Computed values

## CaCr6Te13O36 (P3)
r²SCAN results
maximum on-site magnetic moment: 2.39 Bohr magnetons
saturation magnetisation μ_0M_s: 0.00 T
energy of the lowest non-ferromagnetic order relative to the ferromagnetic state: -16 meV per magnetic atom

## Y8C3 (R-3m)
r2SCAN+D4 results
remark: the magnetic order is undecided
maximum on-site magnetic moment: 0.08 Bohr magnetons
saturation magnetisation μ_0M_s: 0.09 T
magnitude of the spin polarisation P at the Fermi energy: 16 %